Calculated properties

Compound & Symmetry & Case & Functional & Result \\
\hline
orthorhombic CuTiSn2Se5 & Cmc2_1 & - & r2SCAN+rVV10 & minimum copper–selenium bond distance d_min 2.36 Å; minimum titanium–selenium bond distance d_min 2.53 Å; minimum tin–selenium bond distance d_min 2.68 Å \\
CsV(SO4)2 & P-3 & at 600 K & r2SCAN+U & phonon thermal conductivity in the a direction inside one 100 nm grain 1.4 W/m·K; κL along b in a single 100 nm grain 1.4 W/m·K; κL along c in a single 100 nm grain 0.63 W/m·K \\